Calculations on Rh4Ge3As [Pm] with DFT (r2SCAN) yield an E$_f$ of -0.6 eV/atom.

Calculations on orthorhombic K$_2$HgSn [Cmcm] with DFT (r2SCAN) yield an average Bader volume of K of 26.3 Å^3, an average Bader volume of Hg of 42.7 Å^3 and an average Bader volume of Sn of 55.3 Å^3.

Calculations on Sn-119 Moessbauer spectrometry of tetragonal ScNi$_9$Sn$_2$ [P4/mmm] with DFT (r2SCAN) yield a Sn Mössbauer shift δ (w.r.t. CaSnO$_3$ or SnO$_2$) of 1.40 mm/s, a quadrupolar splitting for Sn of -0.03 mm/s, a V$_{zz}$ at the Sn nucleus of 0.37 ×10²¹ V/m² and a Sn-site field-gradient asymmetry parameter of 0.00.

Calculations on FeRh5Zn4 [P4/mmm] with DFT (r2SCAN) yield a magnetization of 0.41 T and an electron spin polarisation at ε$_F$ of 1 %.